formula & symmetry & system & theory & ΔM_tot per vacancy [Bohr magnetons] \\
\hline
BaZr(BO3)2 & R-3c & neutral O vacancy & r²SCAN & 0.00 \\